DFT results

| Compound | Case | Functional | Remark | Result |
|---|---|---|---|---|
| O vacancy near the interface of amorphous HfO2 on monolayer WS2 | 6.1 Å into the amorphous HfO2 from interface 2, at a site bonded to 3 Hf | HSE06+D3(BJ) | one site in one model; one charge is only metastable; a nearby site is lower; a lower state of another sort isn't counted; not converged with the cell's size; a lower structure may be missing; this method missed its lab check | thermodynamic transition level ε(+2/0) relative to the valence band maximum of amorphous HfO2 4.22 eV; thermodynamic transition level (+2/0), energy below the conduction band minimum of amorphous HfO2 1.33 eV |
| O vacancy with added H near the amorphous HfO2/amorphous SiO2 interface | 2.7 Å into the amorphous HfO2 from interface 1 | HISS | one site in one model; a metastable level in HSE06; the glass itself may hold the carrier; the same calculation in HSE06 missed its lab check | thermodynamic transition level ε(+1/0) relative to the valence band maximum of amorphous HfO2 5.80 eV |
| interstitial H in the HfO2/Si(001) interface region | 0.1 Å into the amorphous HfO2 from interface 2, the lower (001) face of Si against HfO2, bonded to 2 Si at charge +1, bonded to 1 Si at charge -1 | HSE06 | one site in one model; a metastable level; its rebonding leaves an atom further out short of a bond; this method missed its lab check | thermodynamic transition level ε(0/-1) relative to the valence band maximum of amorphous HfO2 3.02 eV; thermodynamic transition level (0/-1), energy below the conduction band minimum of amorphous HfO2 2.53 eV |